Calculated properties

We ran DFT-r2SCAN on a (001) slab of tetragonal SrSnTe2 in P4/mmm and found that its surface energy is 0.3 J/m².